At the DFT (r2SCAN) level, protoenstatite (MgSiO3) shows a CBM effective mass of 0.45 m_0.